{"formula": "Ti2TaO6", "sg": "C2/m", "xc": "r²SCAN+U", "calculated VBM–CBM gap [eV]": 0.8}
{"formula": "PdPt6Cu", "sg": "Fm-3m", "xc": "r²SCAN", "calculated VBM–CBM gap [eV]": 0.0}
{"formula": "Sr4Sn11MoO16", "sg": "P1", "xc": "HSE", "calculated VBM–CBM gap [eV]": 1.4}
{"formula": "GeTeCl2", "sg": "Pnna", "xc": "r²SCAN+rVV10", "calculated VBM–CBM gap [eV]": 1.3}